First-principles data

* GeSiC2 in P-6m2, at 4.5 GPa: r2SCAN+D3(BJ) ΔV/V0 -10.63 %